First-principles data

Q: What does PET-OMat-S (machine-learned potential) give for Co3Ni3Cd2N2 (Pmmm) (+1.5% uniaxial strain along [100])?
A: The average volume per atom is 11.5 Å³/atom.

Q: What does DFT (PBEsol) give for ScAlN2 (P4/mmm) (+1.6% biaxial strain in the (100) plane)?
A: The calculated smallest direct gap is 0.555 eV.